DFT results

At the DD-r²SCANH with spin-orbit coupling level, beta-Mg3As2 [P-3m1, trigonal] shows an excess of the least direct gap over the band gap by DD-r2SCANH of 0.25 eV.

According to DD-r²SCANH with spin-orbit coupling, LiBi(CO3)2 [Pmn2_1, orthorhombic] has an excess of the least direct gap over the band gap by DD-r2SCANH of 0.00 eV.

According to DD-r²SCANH, Ca3H4(CN2) [R-3m, rhombohedral] has an excess of the least direct gap over the band gap by DD-r2SCANH of 1.21 eV.

At the DD-r²SCANH with spin-orbit coupling level, Cs2HgF4 [I4/mmm] shows an excess of the least direct gap over the band gap by DD-r2SCANH of 1.51 eV.